First-principles data

zinc-blende GaAs [F-43m], Fe on Ga's site, neutral, 5 unpaired electrons, 1e20 defects/cm³ by HSE06 (partly with r²SCAN force constants) + T-matrix and Boltzmann transport (remark: the same calculation in r2SCAN missed its lab check; leaves out scattering by the defect's spin or reorientation; the change in the bonds probably reaches beyond the atoms calculated) -> mean phonon-defect scattering rate from the mass change alone (0.5 THz) 0.00041 ns⁻¹, mean phonon-defect scattering rate from the mass change alone (1 THz) 0.0079 ns⁻¹, mean phonon-defect scattering rate from the mass change alone (1.5 THz) 0.057 ns⁻¹, mean phonon-defect scattering rate from the mass change alone (2 THz) 0.43 ns⁻¹, mean phonon-defect scattering rate from the mass change alone (3 THz) 2.1 ns⁻¹, mean phonon-defect scattering rate from the mass change alone (4 THz) 0.32 ns⁻¹
antiparallel-stacked ZrSe2 bilayer in the AbC AcB configuration, under 2 GPa of vertical compressive stress, atomic planes lettered upward, capitals mark anions by optB86b-vdW (remark: not checked against measurements) -> electrostatic potential step (vacuum above minus below) 104.0 mV, interlayer shear mode of rigid layers 18.5 cm-1, interlayer breathing mode of rigid layers 44.4 cm-1, mean electrostatic potential at the upper layer's atoms minus the lower's 85.8 mV